{"formula": "clean (0001) surface of ruthenium", "case": "band of the C-H stretch of CH3 bonded to N (the 3rd highest in wavenumber of 3 such; one mode per cell) at the reacting site after the step SiMe3* → SiMe2* + Me* (earlier: SiMe3(NMe2) dissociates at its bond to NMe2), cell covering 1.0 square nanometres", "xc": "rev-vdW-DF2", "remark": "not checked against measurements; the product may have lower forms", "infrared intensity (per cell, field normal to the surface) [km/mol]": 3.0}
{"formula": "amorphous InGaZnO₄ with 6.9 OH/nm²", "case": "band of the O-H stretch of OH bonded to Ga and In (one mode per cell) at the reacting site before the step O-H* + TiCl4 → O-TiCl3* + HCl, cell covering 1.2 square nanometres", "xc": "r2SCAN+rVV10", "remark": "not checked against measurements; one small patch, and a learned potential made the glass", "infrared intensity (per cell, field normal to the surface) [km/mol]": 14}
{"formula": "α-cristobalite SiO₂(101) surface with 4.9 single silanol groups per nm²", "case": "band of the bend of OH bonded to Si (the higher in wavenumber of 2 such; one mode per cell) at the reacting site after the step O-SiMe3* + ZnEt2 → O-ZnEt* + SiMe3Et (earlier: SiMe3(NMe2) binds at O-H and loses NMe2 as HNMe2), cell covering 1.6 square nanometres", "xc": "r2SCAN+rVV10", "remark": "not checked against measurements; the product may have lower forms", "infrared intensity (per cell, field normal to the surface) [km/mol]": 19}
{"formula": "Si(100)-(2×1):H with one H bonded to each Si of every dimer", "case": "band of the bend of CH bonded to two C (the 3rd highest in wavenumber of 9 such; 2 modes per cell) at the reacting site after the step Si-H* + SiPh(OMe)3 → Si-SiPh(OMe)2* + MeOH, cell covering 1.2 square nanometres", "xc": "rev-vdW-DF2", "remark": "not checked against measurements; the product may have lower forms", "infrared intensity (per cell, field normal to the surface) [km/mol]": 0.2}
{"formula": "bare Cu(111)", "case": "band of the antisymmetric deformation of CH3 bonded to Si (mixed with the antisymmetric deformation of CH3 bonded to N; umbrella of CH3 bonded to N; 7 modes per cell) at the reacting site after the step SiMe3(NMe2) → SiMe3* + NMe2*, 0.9 nm² cell", "xc": "r2SCAN+rVV10", "remark": "not checked against measurements; the product may have lower forms", "infrared intensity (per cell, field normal to the surface) [km/mol]": 1.0}
{"formula": "H–Ge(111) (one Ge–H bond per surface Ge)", "case": "band of the antisymmetric C-H stretch of CH3 bonded to N (the lower in wavenumber of 2 such; 9 modes per cell) at the reacting site after the step Ge-H* + Hf(NMe2)4 → Ge-Hf(NMe2)3* + HNMe2, cell covering 1.2 square nanometres", "xc": "GGA-PBEsol", "remark": "not checked against measurements; the product may have lower forms", "infrared intensity (per cell, field normal to the surface) [km/mol]": 100}
{"formula": "β-Si₃N₄(0001) with surface densities of 6.0 nm⁻² for NH₂ and 6.0 nm⁻² for NH", "case": "band of the Hf-N stretch of NH2 bonded to Hf (the lower in wavenumber of 2 such; one mode per cell) at the reacting site after the step N-HfCl2(NH2)* + NH3 → N-HfCl(NH2)2* + HCl (earlier: HfCl4 binds at N-H and loses Cl as HCl, then NH3 replaces the grafted group's Cl with NH2, releasing HCl), cell covering 1.5 square nanometres", "xc": "GGA-PBEsol", "remark": "not checked against measurements; the product may have lower forms; less sure, as it couples to atoms that were held; rough, from few k-points", "infrared intensity (per cell, summed over both in-plane directions) [km/mol]": 280}
{"formula": "hydroxylated α-Al2O3(0001), with 15.3 bridging OH per nm²", "case": "band of the antisymmetric deformation of CH3 bonded to Si (6 modes per cell) at the reacting site before the step O-SiMe3* + Al2Me6 → O-Al2Me5* + SiMe4 (earlier: SiMe3(NMe2) binds at O-H and loses NMe2 as HNMe2), 1.4 nm² cell", "xc": "r2SCAN+rVV10", "remark": "not checked against measurements", "infrared intensity (per cell, field normal to the surface) [km/mol]": 9.7}
{"formula": "clean (111) surface of rhodium", "case": "band of the antisymmetric deformation of CH3 bonded to Al (mixed with the antisymmetric deformation of CH3 bonded to Al and Rh; 3 modes per cell) at the reacting site after the step AlMe3 → AlMe2* + Me*, cell covering 1.0 square nanometres", "xc": "rev-vdW-DF2", "remark": "not checked against measurements; the product may have lower forms", "infrared intensity (per cell, field normal to the surface) [km/mol]": 0.1}
{"formula": "clean (0001) surface of cobalt", "case": "band of the Co-S stretch of S bonded to C and three Co (mixed with the motion of the slab's own bonds; the lower in wavenumber of 2 such; one mode per cell) at the reacting site after the step EtSH → SEt* + H* (EtSH dissociates at a bond to H), cell covering 0.8 square nanometres", "xc": "r2SCAN+rVV10", "remark": "not checked against measurements; the product may have lower forms", "infrared intensity (per cell, field normal to the surface) [km/mol]": 0.0}
{"formula": "clean (110) surface of molybdenum", "case": "band of the wag of H bonded to Mo and Si (one mode per cell) at the reacting site after the step SiH4 → SiH3* + H*, cell covering 1.1 square nanometres", "xc": "GGA-PBEsol", "remark": "not checked against measurements; the product may have lower forms", "infrared intensity (per cell, field normal to the surface) [km/mol]": 0.0}
{"formula": "clean monoclinic HfO₂(-111) surface", "case": "band of the umbrella of CH3 bonded to Si (2 modes per cell) at the reacting site after the step SiMe2(NMe2)2 → SiMe2(NMe2)* + NMe2*, cell covering 1.3 square nanometres", "xc": "GGA-PBEsol", "remark": "not checked against measurements; the product may have lower forms; rough, from few k-points", "infrared intensity (per cell, summed over both in-plane directions) [km/mol]": 71}
{"formula": "Si₀.₅Ge₀.₅(100)-(2×1):H (one H bonded to each dimer atom)", "case": "band of the bend of GeH bonded to Ge and two Si (2 modes per cell) at the reacting site after the step Si-H* + Hf(NEtMe)4 → Si-Hf(NEtMe)3* + HNEtMe, cell covering 1.2 square nanometres", "xc": "rev-vdW-DF2", "remark": "not checked against measurements; one random arrangement of the alloy; the product may have lower forms", "infrared intensity (per cell, field normal to the surface) [km/mol]": 0.1}
{"formula": "Ir(111) surface with a (2×2) overlayer of O in fcc hollows at 0.25 ML coverage", "case": "band of the symmetric C-H stretch of CH3 bonded to Pt (3 modes per cell) at the reacting site after the step Pt(MeCp)Me3 → C9H15Pt* + H* (Pt(MeCp)Me3 dissociates at a C-H bond of the ring's methyl), cell covering 1.0 square nanometres", "xc": "GGA-PBEsol", "remark": "not checked against measurements; the product may have lower forms", "infrared intensity (per cell, field normal to the surface) [km/mol]": 27}
{"formula": "AlN(10-10) with 1 ML NH₂ atop surface Al and 1 ML H atop surface N (one per site)", "case": "band of the bend of NH bonded to Al and Si (one mode per cell) at the reacting site after the step N-H* + SiMe3(NMe2) → N-SiMe3* + HNMe2, cell covering 0.9 square nanometres", "xc": "rev-vdW-DF2", "remark": "not checked against measurements; the product may have lower forms", "infrared intensity (per cell, field normal to the surface) [km/mol]": 37}